First-principles data

BEEF-vdW run on Al4IrPdLa2 [Amm2, orthorhombic] finished: enthalpy of formation = -0.75 eV atom⁻¹
PBEsol run on Ga2NAs [P-4m2, tetragonal], [110]–[001] shear strain: +4.5% finished: energy difference ΔE with respect to the unstrained lattice = 6.783 meV per atom, shear stress component = 2.967 GPa
DD-RSH-CAM run on BaV2PdO8 [P-3], -2% biaxial strain in the (11-20) plane finished: calculated Eg^dir = 4.538 eV
AM05 run on TiZrCSe [R3m, rhombohedral] finished: density of states N(E) averaged over approximately EF ± 0.2 eV = 0.170 states/eV per atom, mean magnitude of the group velocity on the Fermi surface = 3.402 10⁵ m/s